| Formula | System | Functional | Remark | Result |
|---|---|---|---|---|
| hydrogen-terminated Si(001)-2×1 surface with SB steps in the rebonded configuration | reaction Si3H8(g) + H* → SiH3* + Si2H6(g) (exchange with a surface group; the molecule's Si atom gives one of its own H atoms to the leaving group, and takes the surface's) at a surface Si atom that is rebonded to a step, lateral cell area of 4.73 nm² | ωB97M-V//r2SCAN+rVV10 with a CCSD(T) cluster correction | not checked against measurements; a lower path may exist | activation barrier (from the adsorbed state) 2.05 eV; transition-state energy (relative to the separated reactants) 1.45 eV; reverse barrier (from the adsorbed products) 2.15 eV; overall barrier (largest rise from any state to a later one, desorption included) 2.05 eV |
| hydroxylated (101) surface of α-cristobalite SiO2, 4.9 OH nm⁻², all single silanols | reaction O-AlMe2* + H2O + H2O → O-AlMe(OH)* + CH4 + H2O (co-reactant's ligand exchange; following O-H* + AlMe3 → O-AlMe2* + CH4; the grafted Al is bonded to one O and one OH of the surface), lateral cell area of 1.63 nm² | RPBE//r2SCAN+rVV10 | r2SCAN+rVV10 missed its lab check on barriers; other bonds change too | activation barrier (from the adsorbed state) 0.35 eV |